{"formula": "strontium metatantalate (SrTa2O6)", "sg": "Pbcn, orthorhombic", "observed": "SrTa2O6 (orthorhombic, Pnma): band gap = 4.4 eV", "xc": "DFT-HSE06", "calculated smallest valence-to-conduction band separation at the same k-point [eV]": 6.01}
{"formula": "AlGa2Se2S2", "sg": "Pnnm, orthorhombic", "xc": "DFT-HSE06", "calculated smallest valence-to-conduction band separation at the same k-point [eV]": 2.51}
{"formula": "SrCaU2O8", "sg": "C2/m", "xc": "DFT-HSE06", "calculated smallest valence-to-conduction band separation at the same k-point [eV]": 3.67}
{"formula": "magnesium zirconium nitride MgZrN2", "sg": "P3m1, trigonal", "xc": "DFT-r2SCAN", "calculated smallest valence-to-conduction band separation at the same k-point [eV]": 3.40}
{"formula": "SrMgSi", "sg": "Pnma", "xc": "DFT-HSE06", "calculated smallest valence-to-conduction band separation at the same k-point [eV]": 0.40, "calculated Eg (with SOC) [eV]": 0.35}
{"formula": "Mg4TeSe3", "sg": "I-42m, tetragonal", "xc": "DFT-HSE06", "calculated smallest valence-to-conduction band separation at the same k-point [eV]": 3.30, "calculated Eg (with SOC) [eV]": 3.11}
{"formula": "calcium monoaluminate (CaAl2O4)", "sg": "P63, hexagonal", "xc": "DFT-HSE06", "calculated smallest valence-to-conduction band separation at the same k-point [eV]": 5.99}
{"formula": "Gd3GeO5N", "sg": "Cmc21, orthorhombic", "xc": "DFT-HSE06", "calculated smallest valence-to-conduction band separation at the same k-point [eV]": 4.11, "calculated Eg (with SOC) [eV]": 4.10}
{"formula": "PbHfO4", "sg": "Cmmm", "xc": "DFT-HSE06", "calculated smallest valence-to-conduction band separation at the same k-point [eV]": 2.49}
{"formula": "cobalt vanadium oxide CoVO4", "sg": "I41md, tetragonal", "xc": "r2SCAN+U", "calculated smallest valence-to-conduction band separation at the same k-point [eV]": 1.37}
{"formula": "N2H8MgRuF6", "sg": "I4/m, tetragonal", "xc": "DFT-HSE06", "calculated smallest valence-to-conduction band separation at the same k-point [eV]": 3.72, "theoretical density [g/cm3]": 3.24}
{"formula": "CaBiO2Cl", "sg": "Cmcm", "xc": "DFT-HSE06", "calculated smallest valence-to-conduction band separation at the same k-point [eV]": 4.88}
{"formula": "copper(I) aluminate (CuAlO2)", "sg": "P41212, tetragonal", "xc": "DFT-HSE06", "calculated smallest valence-to-conduction band separation at the same k-point [eV]": 3.08}
{"formula": "ZnMgSi2N4", "sg": "Pc, monoclinic", "xc": "DFT-HSE06", "calculated smallest valence-to-conduction band separation at the same k-point [eV]": 5.50, "theoretical density [g/cm3]": 4.02, "decomposition energy ΔEd (compound minus competing phases) [meV atom⁻¹]": -3}
{"formula": "barium aluminum niobate (Ba2AlNbO6)", "sg": "P63mc, hexagonal", "xc": "DFT-HSE06", "calculated smallest valence-to-conduction band separation at the same k-point [eV]": 4.35, "calculated Eg (with SOC) [eV]": 4.34}
{"formula": "Be2SiS4", "sg": "I-4, tetragonal", "xc": "r2SCAN+rVV10", "calculated smallest valence-to-conduction band separation at the same k-point [eV]": 2.89}